Calculated properties

We ran DFT-HSE06 on N on O's site next to interstitial H in wurtzite ZnO [P63mc] (charge +1, spin 1/2, about Cs symmetry, nucleus: Zn with 3 O at 1.96 to 1.98 Å and 1 N at 1.98 Å, 1.98 Å from the atom with the most spin, mean of 2 alike) (remark: the isotropic part lacks core polarization) and found that its ⁶⁷Zn principal hyperfine coupling constant (smallest in magnitude) is -19.3 MHz, its intermediate-magnitude principal value of the ⁶⁷Zn hyperfine tensor is -19.6 MHz and its largest-magnitude principal value of the ⁶⁷Zn hyperfine tensor is -25.7 MHz.

We ran DFT-HSE06 on Vac$_{\mathrm{Ga}}$-H$_{\mathrm{i}}$ in InGaZnO$_4$ (IGZO) [P2/m] (Ga and Zn ordered in rows, charge -1, spin 1/2, about C1 symmetry, nucleus: Zn with 4 O at 1.91 to 2.00 Å, 2.3 Å from the atom with the most spin) (remark: this charge is never the stable one; the isotropic part lacks core polarization) and found that its ⁶⁷Zn principal hyperfine coupling constant (smallest in magnitude) is -22.4 MHz, its intermediate-magnitude principal value of the ⁶⁷Zn hyperfine tensor is -32.3 MHz and its largest-magnitude principal value of the ⁶⁷Zn hyperfine tensor is -34.1 MHz.